Simulation summary

r2SCAN ΔSCF on r2SCAN+rVV10 geometries run on hydroxylated monoclinic ZrO2(-111) slab carrying 2.3 terminal OH groups, 2.3 bridging OH groups and 2.3 H2O molecules per square nanometer of surface, surface Zr atom (bonded to 6 O, and to N of the adsorbate; 1.9 Å below the adsorbate-free surface's top heavy atom) beside the adsorbed product of the step O-H* + Hf(NEtMe)4 → O-Hf(NEtMe)3* + HNEtMe, coverage = 0.75/nm2 (remark: its lab check passed, but had no case like this; its calibration, in a metal, may not carry over; the product may have lower forms; less sure for a transition metal in a compound) finished: core-level Zr 3d5/2 binding energy (from the vacuum level of the adsorbate-free surface, calibrated to one measured line) = 186.20 eV